DFT results

At the r2SCAN+SOC level, fluorite-type mercury difluoride(110) (15.7 Å film) (remark: doubtful: it includes the strain energy of another functional's geometry) shows a surface energy γ of 0.52 J/m².